Boltzmann equation in r²SCAN, with Si's mass set to 72.6 run on Na2ZnSiO4 (space group Pc), temperature: 300, mass of: Si, mass: 72.6 finished: Tr(κ_ph)/3 at T = 300 K from the phonon Boltzmann equation at the r2SCAN level, with one atomic species assigned a different mass = 5.40 W/(m K), maximum directional κ_L at 300 K from the r2SCAN phonon Boltzmann transport equation with one element's mass modified = 6.75 W/(m K), smallest principal component of the lattice thermal conductivity tensor at 300 K from the Boltzmann transport equation with r²SCAN and a modified mass for one element = 4.30 W/(m K), κ_L,max/κ_L,min at 300 K (r²SCAN, BTE, mass of one element modified) = 1.57, orientationally averaged lattice thermal conductivity κ_l at 300 K with monoisotopic elements and mass substitution on one species (Peierls–Boltzmann equation, r2SCAN) = 5.43 W/(m K), average phonon linewidth-to-frequency ratio at 300 K from the r2SCAN Boltzmann transport equation with the mass of one element modified = 2.62 %